Simulation summary

Q: What does hybrid DFT (HSE06) give for neutral v_Si in ZrPdSi (Pnma, orthorhombic) (24-atom host supercell, chemical potentials taken from the elemental phases) (remark: doubtful: it includes the strain energy of another functional's geometry)?
A: The formation energy is 3.70 eV.

Q: What does HSE06+D3(BJ) give for Mo3VSe7Te (Cm, monoclinic) (remark: doubtful: it includes the strain energy of another functional's geometry)?
A: The formation energy is -0.65 eV atom⁻¹.

Task: estimate the PET-OMat-S (machine-learned potential) result for Sr2Ni6Sn (C2/m).
Answer: bulk modulus B 78 GPa

Task: estimate the hybrid DFT (HSE06) result for the (110) surface of Mg2NiAg (Fm-3m) (8.9 Å film).
Answer: DOS near E_F (about ±0.2 eV) 0.341 states/eV per atom

Q: What does DFT (r2SCAN) give for neutral v_Ru (site 2 of 2) in Ti5Ru4Zn (P4/mmm, tetragonal) (40-atom host supercell, chemical potentials taken from the elemental phases)?
A: The formation energy is 3.22 eV.

Q: What does DFT (r2SCAN) give for Ca_K (site 1 of 2) in Cs3RbK2Sb2 (P3m1, trigonal) (1 of 8 replaced)?
A: The substitution energy E_sub is -0.04 eV.

Q: What does DFT (r2SCAN) give for a (110)-oriented Ca2PtPd surface (Fm-3m, cubic) (d_slab = 7.3 Å)?
A: The specific surface energy is 0.90 J/m^2.

Task: estimate the DFT-PBEsol result for YHf4Ru5 (P4/mmm, tetragonal).
Answer: softest optical mode frequency at q = 0 (negative if unstable) 45.45 cm-1

Q: What does r2SCAN+rVV10 give for neutral O_i in YFe4Ni8 (C2/m, monoclinic) (supercell size: 26 atoms)?
A: The DOS near E_F (about ±0.4 eV) is 0.705 states/eV per atom, the spin polarization around the Fermi energy is -57.13 %, the total spin moment per cell is 33.17 Bohr magnetons and the largest local spin magnetic moment μ_spin is 2.937 Bohr magnetons.

Task: estimate the hybrid DFT (HSE06) result for the (110) surface of CuAlGe (F-43m) (8.1 Å film) (remark: doubtful).
Answer: workfunction 4.43 eV

Task: estimate the DFT (r2SCAN) result for Zr_Y (16-fold site) in Y3Cu7Zn2 (C2/m, monoclinic) (1 of 9 replaced).
Answer: DOS near E_F (about ±0.4 eV) 0.560 states/eV per atom

Task: estimate the hybrid DFT (HSE06) result for a (10-10)-oriented MgZn5Se4Te2 surface (P31m, trigonal) (d_slab = 6.2 Å).
Answer: ionization potential (IP) 6.49 eV